DFT results

At the r2SCAN meta-GGA level, Ga2Au2Ni (P2_1/m) shows a plasma frequency of 5.31 eV, a rms Fermi velocity of 7.09 ×10⁵ m/s, a resistivity times mean free path of 13.0 ×10⁻¹⁶ Ω m², a lowest plasma frequency of 4.13 eV, a highest plasma frequency of 6.26 eV and a resistivity times mean free path along best axis of 9.81 ×10⁻¹⁶ Ω m².

At the r2SCAN meta-GGA level, CaY2Cu2 (P4/mbm) shows a plasma frequency of 2.54 eV, a rms Fermi velocity of 2.37 ×10⁵ m/s, a resistivity times mean free path of 20.3 ×10⁻¹⁶ Ω m², a lowest plasma frequency of 2.32 eV, a highest plasma frequency of 2.92 eV and a resistivity times mean free path along best axis of 15.8 ×10⁻¹⁶ Ω m².